First-principles data

| Crystal | System | Functional | Remark | Result |
|---|---|---|---|---|
| the reaction Ni(PF3)4(g) + Si2Cl6(g) + 3 H2(g) → NiSi2(s) + 4 PF3(g) + 6 HCl(g) | - | optB88-vdW//rev-vdW-DF2 | this method missed its lab check, putting depositions too far uphill | Gibbs free energy of reaction at 400 °C and 1 bar partial pressure of each gas 0.13 eV |
| reaction Ru(Me-amd)2(CO)2(g) + SiH4(g) → Ru(s) + SiH3N(C(CH3)(NCH3))(CH3)(g) + CH3NHCHCH2(g) + CH2NH(g) + 2 CO(g) | Me-amd: N,N'-dimethylacetamidinate | optB88-vdW//rev-vdW-DF2 | this method missed its lab check, putting depositions too far uphill | Gibbs free energy of reaction at 300 °C and 1 bar partial pressure of each gas -0.15 eV |